Q: What does r2SCAN+rVV10 give for a surface Ni atom (bonded to 5 Si, and to Cl of the adsorbate; 0.2 Å above the adsorbate-free surface's top heavy atom) beside reacted WCl5 (split into Cl4W (on Ni and Si) and Cl (on Si)) on bare NiSi(010), in the setting Pnma, whose b is the shortest axis (coverage 0.89 per nm²) (remark: the thin slab distorts; the surface is metastable, as it has a lower form; other products may be lower)?
A: The minimum Ni–Si bond length is 2.34 Å, the longest Ni-Si bond distance is 2.61 Å and the Ni–Cl bond length to the adsorbate is 2.43 Å.